Computed values

- (001)-oriented IrAg2Zn8 surface (Immm), slab thickness = 17.0 Å: r2SCAN meta-GGA ⟨dNN⟩ 2.572 Å, slab thickness between the outermost nuclei 16.04 Å, minimum nearest-neighbour distance 2.538 Å